Computed values

formula & symmetry & case & theory & remark & surface formation energy [J/m^2] & experimental value \\
\hline
orthorhombic ScVSiGe & Pmc2₁ & (010) surface plane, 5.1 Å thick film & DFT (PBEsol) & - & 1.99 & - \\
tetragonal V₂N & I4₁/amd & (110) surface plane, 5.6 Å thick film & DFT (PBEsol) & - & 3.10 & - \\
orthorhombic AgPAsI & Pmm2 & (110) surface plane, 11.0 Å thick film & r2SCAN meta-GGA & doubtful: it includes the strain energy of another functional's geometry & -0.33 & - \\
orthorhombic NiB & Cmcm & (100) surface plane, 4.3 Å thick film & DFT (PBEsol) & - & 2.86 & - \\
tetragonal WMo₃ & P4/mmm & (110) surface plane, 9.0 Å thick film & DFT (PBE) & - & 2.96 & - \\
trigonal CoNiTe₄ & P3̄m1 & (101̄0) surface plane, 6.6 Å thick film & DFT (PBE) & - & 0.45 & - \\
ScAlO3 & C2/m & (001) surface, 19.2 Å film & DFT (PBE) & - & 0.92 & - \\
beta-Si₃N₄ & - & (0001) surface plane, 7.3 Å thick film & SevenNet-0+D3(BJ) (machine-learned potential) & - & 3.04 & Si3N4 (phase not stated): mean surface energy = 1.8 J/m² (powder, clean, not oxidised) \\
TiMo & Cmmm & (010) surface, 4.6 Å film & PET-OMat-S (machine-learned potential) & - & 2.04 & - \\
tetragonal In₂GaP₃ & I4̄m2 & (100) surface plane, 6.1 Å thick film & PET-OMat-S+D3(BJ) (machine-learned potential) & - & 0.89 & - \\
rhombohedral Ba₂N & R3̄m & (101̄1) surface plane, 13.4 Å thick film & PET-MAD-S 1.6 (machine-learned potential) & - & 0.31 & - \\
tetragonal HfTiCu₂Ge₂ & I4mm & (100) surface plane, 5.5 Å thick film & DFT (PBEsol) & - & 2.26 & - \\
rhombohedral PbCdTe₂ & R3̄m & (112̄0) surface plane, 8.8 Å thick film & DFT (PBEsol) & - & 0.29 & - \\
wurtzite AlN & P63mc & (10-10) surface, 8.1 Å film & DFT-LDA & doubtful: it includes the strain energy of another functional's geometry & 2.35 & - \\
monoclinic TiMo₅ & P2/m & (100) surface plane, 8.2 Å thick film & DFT (PBEsol) & - & 3.51 & - \\
hexagonal HfZr & P6̄m2 & (112̄0) surface plane, 6.3 Å thick film & DFT (PBEsol) & - & 1.94 & - \\